1. chalcopyrite CuAlS2 [I-42d], Sb substituting for Cu, 1 in 10: optPBE-vdW (remark: doubtful: it includes the strain energy of another functional's geometry) substitution energy 3.05 eV
2. t-LaNbO4, rhenium on the niobium site (Re_Nb), 1 in 8: r²SCAN (remark: doubtful) substitution energy 5.59 eV
3. TiTaN [#156], phosphorus on the nitrogen site (P_N), 1 in 9: HSE substitution energy 3.29 eV
4. BeSe [#164], arsenic on the selenium site (As_Se), 1 in 18: rMS-RPBEl (remark: doubtful: it includes the strain energy of another functional's geometry) substitution energy 2.51 eV
5. ilmenite NiTiO3, bismuth on the titanium site (Bi_Ti), 1 in 8: r²SCAN+rVV10 (remark: not the ground state) substitution energy 8.11 eV
6. ordered Hf0.5Ti0.5S2, tantalum on the hafnium site (Ta_Hf) in a sheet, 1 in 6: r²SCAN+D3(BJ)-ATM (remark: doubtful) substitution energy 1.80 eV
7. tetragonal RbCuC2 [P42/mmc, No. 131], K incorporated on the Rb sublattice, 1-in-8 replacement: r²SCAN+D4 substitution energy 0.02 eV
8. Hf3ZrS7Te [#156], selenium on the sulfur site (Se_S) (site 4 of 7), 1 in 28: r²SCAN+D3(BJ) substitution energy 0.50 eV
9. TaVPt6 [#123], hafnium on the vanadium site (Hf_V), 1 in 4: MACE-MPA-0 (machine-learned potential) substitution energy -2.33 eV
10. RhSn2 [#225], antimony on the tin site (Sb_Sn), 1 in 16: HSE substitution energy -0.05 eV
11. D88 Zr5Si3, gallium on the silicon site (Ga_Si), 1 in 12: r²SCAN+rVV10+SOC (remark: doubtful: it includes the strain energy of another functional's geometry) substitution energy 0.67 eV
12. Sc3Ni2In4 [P-6], Pb substituting for In (11-fold site), 1 in 12: HSE substitution energy 0.31 eV
13. B3Si [#74], rhodium on the silicon site (Rh_Si) (site 1 of 2), 1 in 8: N12 (remark: doubtful: it includes the strain energy of another functional's geometry) substitution energy 1.54 eV
14. Sn2PtS6 [#12], bromine on the sulfur site (Br_S) (next to 1 Pt and 2 Sn), 1 in 18: r²SCAN+D3(BJ) substitution energy 0.56 eV
15. Sc6IrTe2 [#157], tin on the iridium site (Sn_Ir), 1 in 6: r²SCAN substitution energy 0.87 eV
16. hexagonal LiO, rhenium on the lithium site (Re_Li) (site 1 of 2), 1 in 16: PET-OMat-S (machine-learned potential) substitution energy -3.87 eV